According to r²SCAN+rVV10, Mg3Te2I2 (space group Pmn21) has a shear modulus of 9 GPa and an elastic modulus of 22 GPa. At the r²SCAN+U level, the (0001) surface of MgFe2PdO6 (space group R3) shows a surface formation energy of 1.32 J/m2. According to DFT-r2SCAN, LuSc3Ir4 (space group Im-3m) has a r2SCAN electron-phonon resistivity at 300 K in the lowest-resistivity direction of 3.42 micro-ohm cm, a maximum-to-minimum directional resistivity ratio from the r²SCAN functional of 1.00, a phonon contribution to the resistivity at 77 K (Ziman formula, r2SCAN meta-GGA) of 0.56 micro-ohm cm, a temperature coefficient of resistivity (TCR) due to electron-phonon scattering at 300 K, calculated with r2SCAN of 0.365 % per K, a τ_Drude(300 K) of 105.9 fs and a plasma energy ħω_p (r2SCAN) of 3.67 eV. According to DFT-r2SCAN, Cu2Ta4O11 (space group Ama2) has a magnetic moment per atom of 0.00 μ_B/atom.